With r2SCAN+rVV10, we obtain for one Hf atom on free-standing graphene with a divacancy whose 4 rim atoms are replaced by N and O in turn (where it lands) a Hf Bader charge of 2.34 e, a Hirshfeld magnetic moment of Hf of 0.00 Bohr magnetons, a net spin moment of 0 Bohr magnetons, a shortest Hf-O distance of 1.96 Å, a shortest Hf-N distance of 2.06 Å and a shortest Hf-C distance of 2.28 Å.